First-principles data

| crystal | symmetry | system | functional | remark | result |
|---|---|---|---|---|---|
| Mo((CH3)3CN)2(CH3NCH2)(N(CH3)2) adsorbed on Si-terminated Mo3Si(110) | - | - | rev-vdW-DF2 | - | longest C-N bond length within the adsorbate 1.50 Å; C-C bond length within the adsorbate 1.54 Å |
| O(2×1)/Mo(110) with threefold-hollow adsorption at θ_O = 0.5 | - | O atom (bonded to C and Hf; one of 2 alike) of intact adsorbed Hf(OMe)4, coverage 0.89 per nm² | r2SCAN on r2SCAN+rVV10 geometries | - | Bader charge of O (ground state) -1.21 e; range of the initial-state O 1s shifts over the like atoms (highest less lowest) 0.11 eV |
| ferroelectric lithium niobate | R3c | Cr_Nb, with the pure elements as reservoirs | r2SCAN with HSE06 band edges | not checked against measurements | formation energy with Fermi level in mid gap 4.55 eV; most stable charge with Fermi level in mid gap -1 e |
| amorphous phase of In-Ga-Zn-O with 1:3:2 cation stoichiometry | - | Ga atom (bonded to 4 O at 1.83 to 1.88 Å), defect-free, quenched sample 3 | HSE06 on r2SCAN geometries | such values missed their lab check; a learned potential made the glass | quadrupole coupling C_Q of ⁷¹Ga 20.9 MHz |
| rhombohedral indium gallium zinc oxide (ZnInGaO4) | R3m | Ti_Zn, ordered model, charge +2, no free-carrier scattering, averaged over directions | r2SCAN + T-matrix and Boltzmann transport | this method missed its lab check on dopants that give free carriers; the defect's scattering is probably a little low; the real, disordered material conducts heat much less well | lattice thermal conductivity at 300 K (1e17 defects/cm³) 24.8 W/(m K); lattice thermal conductivity at 300 K (1e18 defects/cm³) 24.7 W/(m K); lattice thermal conductivity at 300 K (1e19 defects/cm³) 24.3 W/(m K); lattice thermal conductivity at 300 K (1e20 defects/cm³) 21.5 W/(m K); lattice thermal conductivity at 300 K (1e21 defects/cm³) 13.9 W/(m K) |
| cubic tungsten (W) | Im-3m | freestanding (110) thin film (t = 4.04 nm), 18 atomic layers | RPBE on rescaled r2SCAN geometries | - | density of states at the Fermi level 0.504 states/(eV atom) |
| one Cu atom on free-standing single-layer h-BN with a one-ring hole of six atoms, mono-H-terminated at its 6 rim atoms | - | where it lands, in a periodic sheet of 72 atoms | HSE06+rVV10 on r2SCAN+rVV10 geometries | - | highest filled level relative to the vacuum (on the atom's side) -4.45 eV; lowest empty level relative to the vacuum (on the atom's side) -2.80 eV |
| Al-doped m-HfO2 (P21/c), 6.25 cat% Al, with 1.56% compensating O vacancies | - | clamped to the polar phase's (001) plane at +3% biaxial strain, in its own lowest orientation, one quasi-random Hf30Al2O63 cell | r2SCAN+rVV10 | not checked against measurements | shortest edge of the pseudocubic cell 5.064 Å; middle edge of the pseudocubic cell 5.148 Å; longest edge of the pseudocubic cell 5.379 Å |
| bare (0001)-oriented β-Si3N4 surface | - | surface N atom (bonded to 2 Si, and to C of the adsorbate; 0.2 Å below the adsorbate-free surface's top heavy atom) beside reacted acetic acid (split into C2H3O (on N and Si) and OH (on Si)), coverage 0.67 per nm² | HSE06 ΔSCF on r2SCAN+rVV10 geometries | its lab check passed, but had no case like this; the surface is metastable, as it has a lower form; other products may be lower | core-level N 1s binding energy (from the vacuum level of the adsorbate-free surface, calibrated to one measured line) 404.87 eV; core-level N 1s binding-energy shift (relative to the substrate's own line) 2.22 eV |
| amorphous phase of In-Ga-Zn-O with 1:3:6 cation stoichiometry | - | O atom (bonded to 1 Ga and 3 Zn; 3.21 Å from the defect) at interstitial H (charge -1; as H on metal; nearest metals Zn at 1.7 Å, Zn at 1.7 Å, Ga at 2.6 Å, Zn at 2.7 Å and Ga at 3.0 Å) | LAK on r2SCAN geometries | such values missed their lab check; a learned potential made the glass; usually not the lowest form at this charge | quadrupole coupling C_Q of ¹⁷O 2.43 MHz |
| In-Ga-O in the amorphous phase (In:Ga at. ratio 1:1) | - | In atom (with a share of the trapped electrons; neighbours O at 2.07, 2.17, 2.26 and 2.37 Å; nearest metal Ga at 2.65 Å; 1.45 Å from the defect) at an O vacancy (charge 0; the missing O was bonded to 1 In and 3 Ga; nearest metals In at 1.5 Å, Ga at 1.6 Å, Ga at 2.7 Å, Ga at 2.7 Å and Ga at 3.1 Å) | DFT-r2SCAN | such values missed their lab check, which had only other elements; a learned potential made the glass; includes a lasting rearrangement of the glass | quadrupole coupling C_Q of ¹¹⁵In -406 MHz; field-gradient asymmetry η 0.74 |
| reactant complex of the gas-phase ligand exchange Rh(CH2CHCHCH2)Cp + AlH3 → RhH(CH2CHCHCH2) + AlH2Cp | - | singlet | ωB97X-D3(BJ) | - | entropy at 298 K and 1 bar relative to the separated reactants -156.8 J/(mol K); Rh-Al distance (additional bond between the two reactants) 2.70 Å; Rh-Al Mayer bond order (additional bond between the two reactants) 0.33; C-Al distance (additional bond between the two reactants) 1.98 Å; C-Al Mayer bond order (additional bond between the two reactants) 0.90; total Hirshfeld charge on the first reactant's atoms 0.18 e |
| unmodified (-111) face of monoclinic-phase ZrO2 | - | reaction Zr* + HCOOH(g) → Zr(HCOO)* + H* (on O) at a top Zr atom (originally bonded to 6 O), 1.33 nm² cell | RPBE//r2SCAN+rVV10 | not checked against measurements | reaction energy of the ligand's uptake -1.47 eV |
| gas-phase reaction HfCl4 + SiF(OH)(OSiH3)2 → Hf(OSiF(OSiH3)2)Cl3 + HCl | - | second reactant: a molecular model of a silanol beside a fluoride; surface modeled: silica | PW6B95-D3(BJ)//ωB97X-D3(BJ) | not checked against measurements; the saddle lies below the separated products; another of the model's groups binds in the highest saddle, which may lie too low | activation enthalpy at 298 K (from separated reactants, singlet path) -16.4 kJ/mol |
| aqueous [Sn(NO3)(OH)3(H2O)2] complex | - | octahedral, singlet, ligand bound by 1 O; ligand, in any protonation state: nitrate | B3LYP-D4/C-PCM with no outer waters | - | O-H bond length of the most positive H 0.974 Å; zero-point energy 274.5 kJ/mol; coordination number of Sn 6 |
| amorphous GaF3 | - | reaction Ga* + F* + Hacac(g) → Ga(acac)* + HF(g) at a top Ga atom (originally bonded to 5 F), 1.39 nm² cell | RPBE//r2SCAN+rVV10 | not checked against measurements; one site of one small amorphous model | reaction energy of the ligand's uptake -0.29 eV |